Ti2TaNbC4 (R3m), neutral antisite Nb on the Ti sublattice (site 2 of 2), calculated in a cell of 32 atoms | r2SCAN | mean radial shift ⟨Δr⟩ of the defect's first neighbours (negative if inward) 0.019 Å | largest displacement of a host atom 0.020 Å
LaY3Se4 (Pm-3m) | PBE | incompressibility 77 GPa
cadmium tin phosphide (R3m) | MACE-MPA-0 (machine-learned potential) | incompressibility 53 GPa
rock-salt silver chloride (Fm-3m), (0 0 1) slab, 16.3 Å slab | LDA | electron affinity (EA) 5.1 eV; vs experiment: AgCl (Fm-3m): electron affinity 3 eV
SrCu2Sb2 (P4/nmm) | r2SCAN | density of states within about 0.2 eV of the Fermi energy 0.309 states/eV per atom
Mg3Li2Au (P-3m1) | PBEsol | density of states within about 0.4 eV of the Fermi energy 0.338 states/eV per atom
Sc2Ge2S5 (P-3m1), substitutional Ti impurity at the Sc site, 1 of 8 replaced | optB88-vdW | theoretical max. energy gap near E_F 0.672 eV | theoretical HOMO-LUMO energy gap ΔE_HL 0.000 eV
C14 CaMg2 | PBE | length of lattice vector a 6.241 Å | lattice parameter c 10.07 Å | density ρ 1.735 g cm⁻³ | mean NN distance 3.255 Å | average nearest-neighbor distance around Ca (CN = 16) 3.682 Å; vs experiment: a = 6.23, c = 10.12 Å (C14)
MgPbO3 (R3c), substitutional Cu impurity at the Mg site, 1 of 8 replaced | PBEsol | length of lattice vector a 5.408 Å | lattice parameter c 14.34 Å | average bond length at the dopant site (6 nearest neighbors) 2.083 Å | per-atom volume change ΔV/V_0 -0.108 %
MnNiAs2O6 (R3m) | PET-OMat-S (machine-learned potential) | polycrystalline shear modulus in the Voigt-Reuss-Hill approximation 36.82 GPa | E_VRH 95.16 GPa | elastic modulus C11 164.3 GPa | elastic modulus C12 75.52 GPa | elastic modulus C13 34.16 GPa | elastic modulus C33 104.0 GPa
BiSbSe3 (R3m), sheet, 1-layer | r2SCAN (remark: doubtful) | ionization potential 5.8 eV
Ag2AlF5 (P4/mmm) | PBE | formation energy per atom -2.2 eV/atom